Calculated properties

Compound & Space group & System & Theory & Result \\
\hline
In4AsPSb2 & Cm, no. 8 & +3.6% shear strain between [010] and [100] & PBEsol & energy relative to the unstrained cell 2.257 meV/atom; shear stress 0.662 GPa \\
ordered Mg0.75Hg0.25Te & P-43m, no. 215 & +1.5% uniaxial strain along [001] & PET-OMat-S (machine-learned potential) & energy relative to the unstrained cell 0.522 meV/atom; uniaxial stress, positive in tension 0.311 GPa \\